PBEsol run on WMo5N3 (P3m1), +2% biaxial strain in the (0001) plane finished: volume per atom = 12.0 Å^3/atom
HSE06 run on CmS2 (P21/m), -0.8% uniaxial strain along [001] finished: computed bandgap energy = 0.00 eV
r2SCAN run on Cu3NiCa4 (Pmm2) finished: density of states N(E) averaged over approximately EF ± 0.2 eV = 0.421 states/eV per atom
LDA run on GaY (Cmcm) finished: density of states N(E) averaged over approximately EF ± 0.2 eV = 0.853 states/eV per atom, ⟨vF⟩ = 2.915 10⁵ m/s
PBEsol run on Sr2AlNbO6 (Fm-3m), +3.6% uniaxial strain along [111] finished: strain energy = 13.15 meV per atom, uniaxial stress (tension positive) = 9.883 GPa
r2SCAN run on Mg2Zn3S2Se3 (Imm2), -1% biaxial strain in the (010) plane finished: hole conductivity effective mass (directional harmonic mean) = 0.556 m_0, strain energy = 1.630 meV per atom, mean in-plane stress (negative in compression) = -1.155 GPa
SCAN run on Cd2PbSe2Te (P3m1) finished: volume per atom = 33.4 Å^3/atom
EAM (force field) run on NiPdPtFe5 (Amm2) finished: volume per atom = 12.2 Å^3/atom